First-principles data

Q: What does r2SCAN+rVV10 give for Pm-3m TmMg(110) on Cmcm AgCuS(110)?
A: The shortest distance across is 2.56 Å and the interface dipole is -0.84 eV.

Q: What does r2SCAN+rVV10 give for LuPd(111) (Pm3̄m) deposited on K₃As(0001) (P6₃/mmc)?
A: The shortest distance across is 2.86 Å and the interface dipole is 1.88 eV.

Task: estimate the r2SCAN+rVV10 result for MoO₂(100) (P4₂/mnm) deposited on La₄Ti₃O₁₂(0001) (R3̄).
Answer: shortest distance across 2.64 Å and interface dipole 0.79 eV

Q: What does r2SCAN+rVV10 give for R32 Ni3S2(01-12) on P-3m1 MgCl2(0001)?
A: The shortest distance across is 2.52 Å and the interface dipole is 0.75 eV.

Q: What does r2SCAN+rVV10 give for TiAl(001) (P4/mmm) deposited on BaGeO₃(001) (P2₁2₁2₁)?
A: The shortest distance across is 2.00 Å and the interface dipole is 3.25 eV.

Task: estimate the r2SCAN+rVV10 result for Mo(100) (Im3̄m) deposited on LiC(101) (Immm).
Answer: shortest distance across 2.05 Å and interface dipole 1.69 eV

Task: estimate the r2SCAN+rVV10 result for Ta(110) (Im3̄m) deposited on SiGe(110) (F4̄3m).
Answer: shortest distance across 2.50 Å and interface dipole 0.26 eV

Task: estimate the r2SCAN+rVV10 result for YNi₂(110) (Fd3̄m) deposited on CaCrO₄(101) (I4₁/amd).
Answer: shortest distance across 1.89 Å and interface dipole -0.18 eV

Q: What does r2SCAN+rVV10 give for PdCoO₂(0001) (R3̄m) deposited on AgTaF₆(102) (P4₂/mcm)?
A: The shortest distance across is 2.12 Å and the interface dipole is -1.69 eV.

Q: What does r2SCAN+rVV10 give for P63/mmc Mg(10-10) on Pnnm InS(101)?
A: The shortest distance across is 2.54 Å and the interface dipole is -0.38 eV.

Task: estimate the r2SCAN+rVV10 result for YGe₃(001) (Cmcm) deposited on SrAl₄O₇(110) (C2/c).
Answer: shortest distance across 1.88 Å and interface dipole 1.14 eV

Task: estimate the r2SCAN+rVV10 result for TbHg(110) (Pm3̄m) deposited on AlSb(110) (F4̄3m).
Answer: shortest distance across 2.74 Å and interface dipole -0.61 eV